Calculated properties

Calculations on an isolated neutral S–Cl atom pair (lowest-energy electronic solution found) with scalar-relativistic r2SCAN yield a ΔE from the lowest to the next-lowest electronic configuration found at R = 0.9 Å of 0.45 eV.